Computed values

r2SCAN+rVV10 gives an isolated slab with 8 metal-atom layers built from bulk ferroelectric Pca21 HfO2 in the (011) orientation (polarization along c, HF adsorbed on both sides, 1 per side per 37 Å² surface cell) (remark: not checked against measurements; it may have no barrier to the lower form; only metastable) a CN_eff (cation layer 7 from the polarization's positive face) of 6.4 and a CN_eff (cation layer 8 from the polarization's positive face) of 5.7.
r2SCAN predicts that NaCl-type AlN with 4.17% Zn and 4.17% Zr substitution on the cation sublattice (zero stress, one Al44Zn2Zr2N48 special quasirandom structure (SQS)) (remark: the same calculation in r2SCAN+rVV10 missed its lab check) has a total energy relative to the wurtzite structure of 356.6 meV per formula unit.
r2SCAN on r2SCAN+rVV10 geometries predicts that a Cl atom (in Cl2P; bonded to P; one of 2 alike) of reacted PCl3 (split into Cl2P (on Si) and Cl (on Si)) on H/Si(100)-(2×1) (1 ML, one H per dimer atom) (adsorbate coverage of 0.85 per nm²) (remark: other products may be lower) has a Q_Bader of Cl (ground state) of -0.54 e, an atoms-in-molecules (AIM) charge on Cl with the core vacancy present and its charge counted of 0.08 e and a number of electrons gained by the adsorbate on core-hole formation from Bader analysis, which overestimates the charge transfer of 0.29.
PBEsol on r2SCAN+rVV10 geometries gives a 180° ferroelectric domain wall lying in the (10-10) plane of wurtzite Al0.333Ga0.667N (zigzag IDB* wall, 1 random configuration, cell size 216 sites) (remark: not checked against measurements) a domain wall energy of 305 mJ/m² and an average activation energy per unit wall area for moving a flat domain wall by one step of 522 mJ/m².
PBEsol on r2SCAN+rVV10 geometries gives a free-standing (110) film of 8 cation layers cut from monoclinic (P21/c) Hf0.5Zr0.5O2 (Hf and Zr in alternate planes, with 2 H2O taken up on each face per 38 Å² cell) (remark: the same calculation in r2SCAN+rVV10 missed its lab check) a surface formation energy (mean of both faces, relative to the crystal and free H2O at 0 K) of 0.12 J/m2 and a mean H2O uptake energy per molecule, relative to the adsorbate-free film (negative if downhill) of -1.587 eV.
scalar-relativistic Hartree-Fock gives an isolated pair of neutral Nb and Bi atoms (lowest electronic state found, head-on collision, by centre-of-mass energy) (remark: not checked against measurements; lacks spin-orbit coupling, which matters here) a r_min at 1 eV of 2.378 Å, a r_min at 3 eV of 2.189 Å, a r_min at 10 eV of 1.901 Å, a r_min at 30 eV of 1.613 Å, a r_min at 100 eV of 1.289 Å and a r_min at 300 eV of 1.005 Å.
HSE06 + one-dimensional multiphonon theory gives B at an interstitial site in zinc-blende Si0.5Ge0.5 (ordered alloy, total magnetic moment 0 μB for q = +1 and 1 μB for q = 0, metastable configuration for q = 0) (remark: one charge is never the lowest (negative U); from an extrapolated curve; near or past the s-wave limit, so it only shows fast capture; such values missed their lab check badly, and real capture can be far faster) a direct MPE electron capture cross section at 300 K (initial charge +1) of 3.5e-13 cm², a direct MPE electron capture cross section at 150 K (initial charge +1) of 6.4e-13 cm², a direct MPE electron capture cross section at 450 K (initial charge +1) of 2.3e-13 cm², a direct multiphonon rate coefficient for electron capture at T = 300 K into the defect with initial charge q = +1 of 7.2e-06 cm³/s and a thermal activation energy of σn near 300 K, electron capture at q = +1 of -0.03 eV.
rev-vdW-DF2 gives Ir(C2H4)(acac) on Ir(211) (acac: acetylacetonate) a shortest Ir(adsorbate)–Ir(surface) bond length of 2.58 Å, a shortest C-Ir distance (adsorbate C, surface Ir) of 2.13 Å, a shortest O-Ir distance (adsorbate O, surface Ir) of 1.99 Å, an iridium–carbon bond length in the adsorbate of 2.10 Å, a longest C-C bond length in the adsorbate of 1.51 Å and a longest C-O bond length in the adsorbate of 1.35 Å.
ωB97M-V//ωB97X-D3(BJ) gives the gas-phase dissociative electron attachment e⁻ + Zr(GeH3)Cl3 → ZrCl3 + GeH3⁻ (remark: not checked against measurements) a thermodynamic threshold (T = 0 K) of 0.64 eV.
RPBE + Boltzmann transport with electron-phonon scattering gives ScAu2 (I4/mmm) (remark: the same calculation in r2SCAN missed its lab check) a phonon-limited electrical resistivity along a at 295 K of 10.5 μΩ-cm, a c-axis phonon-limited resistivity at 295 K of 10.7 μΩ-cm, a 295 K lattice-scattering resistivity ρph (harmonic mean over the three principal axes) of 10.6 μΩ-cm and a phonon-limited electron mean free path at 295 K, calculated as ρλ divided by the phonon-limited resistivity of 15.5 nm.
r2SCAN+rVV10 gives the reaction InMe3 → InMe2* + Me* (dissociative adsorption) on bare β-Si3N4(0001) (1.50 nm² cell) (remark: other bonds change too) a zero-point correction to the reaction energy (from the separated reactants to the product) of 0.15 eV.
RPBE on rescaled PBEsol geometries predicts that a free-standing [111] nanowire (d = 0.64 nm) of CoAl (Pm-3m) (14 atoms/cell, cell formula Al7Co7) has a maximum magnetic moment per atomic site of 0.81 μ_B, a lowest site magnetic moment (largest moment taken as positive) of -0.03 μ_B and a net magnetic moment per 14-atom cell (sum of atomic moments) of 4.99 μ_B.